According to DFT (PBEsol), the (010) face of orthorhombic intermetallic HfIn₂ (Cmmm, No. 65) (13.5 Å thick film) has a surface energy of 1.27 J/m2.

According to HSEsol, the (101̄0) face of rhombohedral Ni₃Se₂ (8.6 Å thick film) (remark: doubtful: it includes the strain energy of another functional's geometry) has a surface energy of 1.02 J/m2.

At the r2SCAN meta-GGA level, the (11-20) surface of Hf6AlN (R-3) (12.4 Å film) shows a surface energy of 2.18 J/m2.

According to HISS+SOC, the (112̄0) face of trigonal Cs₂H₆Si (P3̄m1, No. 164) (5.7 Å thick film) (remark: doubtful: it includes the strain energy of another functional's geometry) has a surface energy of 0.28 J/m2.

At the r²SCAN+SOC level, the (112̄0) face of trigonal BGa₃N₂P₂ (P3m1, No. 156) (6.7 Å thick film) (remark: doubtful: it includes the strain energy of another functional's geometry) shows a surface energy of 0.51 J/m2.

According to vdW-DF3-opt1, the (110) face of monoclinic intermetallic Nb₂W₆Mo₃ (C2/m, No. 12) (13.2 Å thick film) (remark: doubtful: it includes the strain energy of another functional's geometry) has a surface energy of 3.42 J/m2.

According to HSE06 hybrid DFT, the (112̄0) face of rhombohedral intermetallic CoAg₂Cu (R3m, No. 160) (5.4 Å thick film) (remark: doubtful: it includes the strain energy of another functional's geometry) has a surface energy of 1.02 J/m2.

At the HSE06 hybrid DFT level, the (110) face of cubic intermetallic TaNbVW (F4̄3m, No. 216) (6.7 Å thick film) (remark: doubtful: it includes the strain energy of another functional's geometry) shows a surface energy of 2.83 J/m2.

At the DFT (PBEsol) level, the (100) face of tetragonal BaRuIrAs₂ (barium ruthenium iridium arsenide) (I4̄m2, No. 119) (8.2 Å thick film) shows a surface energy of 1.25 J/m2.

At the HSE06 hybrid DFT level, the (112̄0) face of hexagonal intermetallic ScAuIn (P6̄m2, No. 187) (7.0 Å thick film) (remark: doubtful: it includes the strain energy of another functional's geometry) shows a surface energy of 1.22 J/m2.

According to r2SCAN meta-GGA, the (112̄0) face of trigonal RbPbTlBr₆ (rubidium lead thallium bromide) (P312, No. 149) (7.5 Å thick film) has a surface energy of 0.07 J/m2.

At the DFT (PBEsol) level, the (010) face of monoclinic Al₅As₂P₂Sb (Cm, No. 8) (6.0 Å thick film) shows a surface energy of 0.85 J/m2.

According to DFT-LDA, the (010) face of orthorhombic intermetallic VMo₃ (Immm, No. 71) (4.4 Å thick film) (remark: doubtful: it includes the strain energy of another functional's geometry) has a surface energy of 3.28 J/m2.

At the AM05 level, the (112̄0) face of rhombohedral Pt₂PdGe₄ (platinum palladium germanide) (R3̄m, No. 166) (4.0 Å thick film) (remark: doubtful: it includes the strain energy of another functional's geometry) shows a surface energy of 0.99 J/m2.

According to DFT-LDA, the (101) surface of MgY3Ir2 (P4/mmm) (9.9 Å film) (remark: doubtful: it includes the strain energy of another functional's geometry) has a surface energy of 1.75 J/m2.

According to HSE06 hybrid DFT, the (110) face of orthorhombic intermetallic TaPt₂ (Immm, No. 71) (11.4 Å thick film) (remark: doubtful: it includes the strain energy of another functional's geometry) has a surface energy of 1.84 J/m2.